DFT results

With rev-vdW-DF2, we obtain for Al atom adsorbed on Mo(321) at an Al precoverage of 5.4 nm⁻² (surface cell area 1.11 nm²) a shortest Al-Mo distance (adsorbate Al, surface Mo) of 2.58 Å and a shortest Al(adsorbate)–Al(surface) bond length of 2.75 Å.